According to DFT (r2SCAN), Cu2TiS3 (C2/m) has a number of 3d electrons per copper atom in filled states of 9.7, a normalized first moment of the occupied Cu 3d projected density of states about the VBM of -2.53 eV, a number of 3d electrons per titanium atom in filled states of 2.7, a normalized first moment of the occupied Ti 3d projected density of states about the VBM of -3.03 eV, a number of 3p electrons per sulfur atom in filled states of 4.7 and a normalized first moment of the occupied S 3p projected density of states about the VBM of -3.75 eV.
At the DFT (r2SCAN) level, orthorhombic GaIn5Sr6 (Cmmm) shows a bulk elastic modulus of 31 GPa.
According to DFT (r2SCAN), orthorhombic lanthanum titanium oxynitride (LaTiO2N) (Imma) has a nitrogen electric field gradient (Vzz) of -1.75 ×10²¹ V/m², an EFG asymmetry (N) of 0.85, a N quadrupolar coupling constant CQ (absolute value) of 0.863 MHz and a maximum nitrogen nuclear quadrupole resonance (NQR) frequency of 0.832 MHz.
At the r2SCAN+U level, monoclinic WMnMg2O6 (P21/c) shows a b-axis hole effective mass of 2.4 mₑ, a hole eff. mass (11° from c) of 18 mₑ and a mh at 11° to the (100) plane normal of 33 mₑ.